| compound | symmetry | system | method | remark | result | observed |
|---|---|---|---|---|---|---|
| cubic IrIn | Pm-3m, #221 | biaxially strained by +3% in the (001) plane | PET-OMat-S (machine-learned potential) | without LO-TO splitting | top optical phonon 146 cm-1 | - |
| InGaP2 | P3m1 | P3m1 order with 38% unlike pairs | GFN1-xTB (tight binding) | - | volume 24.1 Å³/atom | - |
| tetragonal ScPO₄ | I-4, #82 | - | r²SCAN | doubtful | hole mass (harmonic mean over directions) 2.076 m_e | - |
| As2Te3 | C2/m | - | PBE+D4 | - | theoretical band gap 0.18 eV | band gap = 1.0 eV (monoclinic, 0 K) |
| monoclinic HfSi₃O₈ | C2, #5 | at the lattice parameters of GeSi₃O₈ | r²SCAN+rVV10 | - | theoretical smallest direct gap 5.855 eV | - |
| tetragonal ordered Ge₀.₅Si₂.₅N₄ | I-4, #82 | - | GGA-PBE | - | lattice constant a 6.539 Å; lattice constant c 6.587 Å; density 3.834 g/cm³; mean distance to the nearest neighbour 1.759 Å | - |
| orthorhombic NbWCN | Pmm2, #25 | [001], [010] shear strain component = +0.75% | rev-vdW-DF2 | - | density of states within about 0.2 eV of the Fermi level 0.116 states/eV per atom | - |
| trigonal ordered ZnS₀.₅Se₀.₅ | P3m1, #156 | biaxially strained by -4.5% in the (0001) plane | GGA-PBE | doubtful | mean electronic relative permittivity 6.568 | - |
| ordered Sn₀.₅Ge₀.₅S₀.₅Se₀.₅ | - | 2D sheet, biaxial in-plane strain ε = +2% | LDA | doubtful | electron affinity 4.03 eV | - |
| PtS₂ | - | 2D sheet, biaxial in-plane strain ε = +4.8% | rSCAN | - | lowest optical phonon at the zone centre (negative if imaginary) 273.2 cm⁻¹ | - |
| trigonal Ge₇C | P3m1, #156 | - | LDA+SOC | - | density of states within about 0.2 eV of the Fermi level 0.077 states/eV per atom | - |
| trigonal ZrSiC₂ | P3m1, #156 | biaxially strained by +0.8% in the (0001) plane | r²SCAN | - | hole mass (harmonic mean over directions) 1.287 m_e; energy relative to the unstrained cell 1.752 meV/atom; mean in-plane stress, positive in tension 2.597 GPa | - |
| hexagonal InPbSi | P6₃/mmc, #194 | - | MACE-MPA-0 (machine-learned potential) | without LO-TO splitting | top optical phonon 137 cm-1 | - |
| CuIn2PS2 | I-4m2 | at 3 GPa | PET-OMat-S (machine-learned potential) | - | volume 22.3 Å³/atom | - |
| orthorhombic Ru₃Rh | Pmm2, #25 | - | BLYP | - | density of states within about 0.2 eV of the Fermi level 1.035 states/eV per atom; mean Fermi velocity 4.539 10⁵ m/s | - |
| rhombohedral Lu₂Pt₈GaSb | R3m, #160 | - | GGA-PBEsol | doubtful: the average over energy may be far from the value at the Fermi level itself, and can even change the other way | density of states within about 0.4 eV of the Fermi level 0.435 states/eV per atom | - |
| orthorhombic ordered Hf₀.₂₅Ti₀.₇₅O₂ | C222, #21 | - | GGA-PBEsol | doubtful | hole mass (harmonic mean over directions) 2.462 m_e | - |
| orthorhombic ordered Sn₀.₅Si₀.₅O₂ | Pmn2₁, #31 | biaxially strained by +0.75% in the (100) plane | GGA-PBEsol | without LO-TO splitting | top optical phonon 845 cm-1 | - |
| rhombohedral Li₄MnCo₃O₈ | R-3m, #166 | - | GGA-PBE | doubtful: the average over energy may be far from the value at the Fermi level itself, and can even change the other way | spin polarisation near the Fermi level -74.16 % | - |
| trigonal ordered MoS₁.₅Te₀.₅ | P3m1, #156 | biaxially strained by -3% in the (0001) plane | HSE06@PBE | - | theoretical smallest direct gap 1.657 eV | - |
| trigonal PbHg₂SSe₂ | P-3m1, #164 | - | GGA-PBEsol | - | volume 23.6 Å³/atom | - |
| rhombohedral KCrSSe | R3m, #160 | - | GGA-PBE | - | net moment 0.75 μB/atom | - |
| orthorhombic ZnGa₂S₄ | Aem2, #39 | - | r²SCAN | doubtful: it includes the strain energy of another functional's geometry | energy relative to the I-4 order 15.40 meV/atom | - |
| CuPt-ordered In2PAs | R3m | -0.5% uniaxial strain along [0001] | GGA-PBEsol | - | lowest optical phonon at the zone centre (negative if imaginary) 45.60 cm⁻¹ | - |